Calculated properties

B2GP-PLYP-D3(BJ)//ωB97X-D3(BJ) gives the gas-phase DEA reaction GaHI2 + e⁻ → GaI2⁻ + H (remark: not checked against measurements) a thermochemical threshold energy at 0 K of -0.14 eV. rev-vdW-DF2 predicts that the reaction hfac* + O* → CF3C(O)CC(CF3)O* + OH* on Ru(0001) (hfac: hexafluoroacetylacetonate) (remark: not checked against measurements) has a reaction energy (each species adsorbed separately) of 0.75 eV. r²SCAN-D4//ωB97X-D3(BJ) predicts that the gas-phase DEA reaction MnO3 + e⁻ → MnO2⁻ + O (remark: not checked against measurements; the double hybrid and the other functionals disagree) has a thermochemical threshold energy at 0 K of 2.34 eV. GGA-PBEsol gives Pd_5 on clean GaN(10-10) (unreacted with the surface) (remark: the same calculation in r2SCAN+rVV10 missed its lab check) an energy of the heaped or upright form less the flat-lying form of -0.17 eV. r²SCAN+rVV10 gives AlN, layered hexagonal, buckling suppressed by constraint, Er dopant on 41.7% of cation sites (stress-free, one quasi-random Al28Er20N48 cell) a mean Bader charge of Al of 2.48 e, a mean Bader charge of Er of 1.90 e and a mean Bader charge of N of -2.24 e. transition-state theory on HSE06-D3(BJ)//r²SCAN+rVV10 predicts that tricarbonyl(trimethylenemethane)ruthenium adsorbed on a full inhibitor layer of pivalic acid (bound by tBuCOOH + OH* → C5H9O2* + H2O; 2.8 per nm²) on amorphous SiO2 with 4.1 OH per nm² (1.45 nm² cell) (remark: not checked against measurements; one patch of a glass that a learned potential made; the slab has a lower form; with estimated vibrations) has a Arrhenius activation energy of molecular desorption (250 °C) of 0.53 eV, a log10 of the rate constant of molecular desorption in s⁻¹ (150 °C) of 11.3 and a log10 of the rate constant of molecular desorption in s⁻¹ (250 °C) of 12.5. r²SCAN predicts that an O atom (bonded to 3 In; 2.65 Å from the defect) at an O vacancy (charge +2; the missing O was bonded to 3 In and 1 Ga; nearest metals Ga at 1.9 Å, In at 2.3 Å, In at 2.5 Å, In at 2.5 Å and In at 3.4 Å) in non-crystalline In-Ga oxide of metal composition In:Ga = 3:1 (remark: not checked against measurements; a learned potential made the glass; includes a lasting rearrangement of the glass; without the cell's charged background, about 0.2 eV higher per unit of positive charge; with the core hole its sign may differ) has an initial-state O 1s binding-energy shift (relative to its element's mean in the defect-free film) of 0.01 eV and an initial-state O 1s binding-energy shift (relative to the same atom without the defect) of 0.41 eV. HSE06 gives an O vacancy (charge +1; the missing O was bonded to 1 In and 2 Zn; nearest metals In at 1.9 Å, Zn at 2.4 Å, Zn at 2.7 Å, Ga at 3.2 Å and Ga at 3.4 Å) in low-density a-InGaZnO4 model with ρ = 4.75 g·cm⁻³ (remark: not checked against measurements; a learned potential made the glass) an energy relative to the mean of the two neighbouring charge states (positive if this form is never stable) of 0.41 eV. ωB97M-V/SMD//B3LYP-D4 with 12 explicit outer waters predicts that CH2N4 dissolved in water (singlet, protonated at ring N; ligand, in any protonation state: tetrazolate) has a mean total intrinsic atomic orbital charge on the outer waters of -0.08 e. HSE06 on r²SCAN geometries gives an In atom (bonded to 6 O; 3.33 Å from the defect) at an O vacancy holding two H (charge 0; as two H on metals; the missing O was bonded to 2 In and 2 Zn; nearest metals Zn at 1.9 Å, In at 2.1 Å, In at 2.2 Å, Zn at 3.0 Å and Zn at 3.3 Å) in non-crystalline In-Zn oxide of metal composition In:Zn = 1:2 (remark: such values missed their lab check, which had only other elements; a learned potential made the glass) a quadrupole coupling C_Q of ¹¹⁵In of 264 MHz. rev-vdW-DF2 predicts that the MoO2Cl/Mo(321) adsorption system has a zero-point energy change on adsorption of 0.02 eV, a net Bader charge on the adsorbate of -1.93 e, a work function change on adsorption (one adsorbate per 1.11 nm²) of 0.19 eV and a highest harmonic wavenumber of the adsorbate of 497 cm-1. ωB97M-V//ωB97X-D3(BJ) predicts that the gas-phase dissociation CH3CO⁺ → CMe⁺ + O (parent molecule: acetyl radical) (remark: not checked against measurements) has a dissociation energy at 0 K of 9.22 eV. transition-state theory on PBE0-D3(BJ) predicts that the gas-phase reaction ZnMe(NiPr2) → ZnMe(NHiPr) + propene (remark: not checked against measurements) has a log10 of the high-pressure rate constant in s⁻¹ (200 °C) of -14.8, a log10 of the high-pressure rate constant in s⁻¹ (300 °C) of -9.9 and a log10 of the high-pressure rate constant in s⁻¹ (400 °C) of -6.4. HSE06 gives the complex formed by an interstitial H atom and N substituting for O in B4 ZnO (charge +1, spin 1/2, about Cs symmetry, nucleus: Zn with 3 O at 1.89 to 1.91 Å, 1 H at 2.17 Å and 1 N at 2.30 Å, 2.3 Å from the atom with the most spin) (remark: the isotropic part lacks core polarization) a principal ⁶⁷Zn hyperfine value (smallest in size) of -25.8 MHz, a principal ⁶⁷Zn hyperfine value (middle in size) of -44.0 MHz and a principal ⁶⁷Zn hyperfine value (largest in size) of -45.5 MHz. r²SCAN on HSE06 geometries predicts that a vacancy of Hf next to a vacancy of O in HfO2 in Pca21 (charge -3, spin 1/2, on the O site with 3 Hf at a mean 2.10 Å, about C1 symmetry, nucleus: O with 3 Hf at 2.05 to 2.16 Å, 2.11 Å from the atom with the most spin) (remark: the electron may be partly the host's own; in a test radical the isotropic part was over 25% off the all-electron value) has an isotropic ¹⁷O hyperfine coupling a of -10.3 MHz and an axial ¹⁷O hyperfine coupling b (A∥ = a + 2b) of -1.70 MHz. r²SCAN ΔSCF gives the complex formed by an interstitial O atom and O substituting for N in β-Si3N4 (charge -3, on the N site with 3 Si at 1.73 to 1.74 Å, atom: O with 3 Si at 1.72 to 1.82 Å and 1 N at 2.18 Å, part of the defect) (remark: such values missed their lab check) a core-level O 1s binding-energy shift (relative to O on N's site at charge +1) of -4.82 eV, an initial-state part of the O 1s shift (relative to O on N's site at charge +1) of -4.76 eV and a final-state (screening) part of the O 1s shift (relative to O on N's site at charge +1) of -0.06 eV. scalar-relativistic r²SCAN predicts that a two-atom system of uncharged Mg and Lu in free space (lowest electronic state found) has a highest occupied orbital energy (0.25 Å apart) of -3.57 eV, a highest occupied orbital energy (0.3 Å apart) of -3.00 eV, a highest occupied orbital energy (0.35 Å apart) of -2.85 eV, a highest occupied orbital energy (0.4 Å apart) of -2.77 eV, a highest occupied orbital energy (0.45 Å apart) of -2.73 eV and a highest occupied orbital energy (0.5 Å apart) of -2.72 eV. r²SCAN predicts that a Ga atom (bonded to 4 O; 2.60 Å from the defect) at interstitial H (charge +1; as a hydroxyl; nearest metals Ga at 2.4 Å, Ga at 2.6 Å, Ga at 2.6 Å, Ga at 2.8 Å and Ga at 3.4 Å) in amorphous Ga-Zn oxide (Ga:Zn = 5:1) (remark: not checked against measurements; a learned potential made the glass; includes a lasting rearrangement of the glass; without the cell's charged background, about 0.2 eV higher per unit of positive charge; with the core hole its sign may differ) has an initial-state Ga 1s binding-energy shift (relative to its element's mean in the defect-free film) of 0.19 eV and an initial-state Ga 1s binding-energy shift (relative to the same atom without the defect) of 0.21 eV. r²SCAN+rVV10 gives an antiparallel bilayer of HfS2 on H-MoTe2 with its upper layer shifted 5/6 of the cell's long diagonal from AbA AcB stacking (sites lettered from the bottom, anions in capitals, strained to a common lattice, AbA BaC is at 1/3) (remark: not checked against measurements; rough, as the gap is nearly or fully closed) an energy relative to AbA BaC stacking of 38.02 meV per unit cell, an interlayer spacing between the facing atomic planes of 3.624 Å and an electrostatic potential step (vacuum above minus below) of -177.1 mV. ωB97M-V//ωB97X-D3(BJ) gives gaseous SiH2(CF3) (name: dihydrido(trifluoromethyl)silicon) (remark: not checked against measurements) a vertical ionization energy of 9.37 eV, an adiabatic ionization energy (the cation is rearranged) of 6.59 eV, a vertical electron affinity of 1.63 eV and an anion vertical detachment energy of 2.87 eV. PBE0-D3(BJ)/SMD//B3LYP-D4 gives the transformation of CH3C(O)OOH plus SiH2(OH)(AsH2) into CH3COOH plus SiH2(OH)(OAsH2) under aqueous conditions (undissociated molecules at 1 mol/L in pure water, no explicit solvent) (remark: checked against only a few measurements) a Gibbs energy of reaction at 25 °C of -367.6 kJ/mol. a collision-limit estimate on CCSD(T)//PBE0-D3(BJ) predicts that the gas-phase reaction Si(NH2)(OMe)3 → Si(OMe)3 + NH2 (remark: not checked against measurements) has a log10 of an upper bound on the high-pressure rate constant in s⁻¹ (200 °C) of -34.8, a log10 of an upper bound on the high-pressure rate constant in s⁻¹ (300 °C) of -25.5 and a log10 of an upper bound on the high-pressure rate constant in s⁻¹ (400 °C) of -19.1. harmonic transition-state theory on rev-vdW-DF2 predicts that the reaction Rh(CH2CHCHCH2)(Cp)* + O* → Rh(CH2CHCHCH)(Cp)* + OH* on Rh(111) (remark: this method missed its lab check on barriers) has a log10 of the forward rate constant in s⁻¹ (200 °C, per site at unit coverages) of -1.6, a log10 of the forward rate constant in s⁻¹ (300 °C, per site at unit coverages) of 0.9, a log10 of the forward rate constant in s⁻¹ (400 °C, per site at unit coverages) of 2.6 and a log10 of the backward rate constant in s⁻¹ (300 °C, per site at unit coverages) of -2.5. r²SCAN+rVV10 gives ZnMe2 adsorbed on bare Ir(111) (coverage 0.98 per nm², reacted: split into ZnCH3 (on Ir) and CH3 (on Ir), 1 Zn-C bond opened) a shortest bond from adsorbate Zn to surface Ir of 2.59 Å and a shortest bond from adsorbate C to surface Ir of 2.11 Å.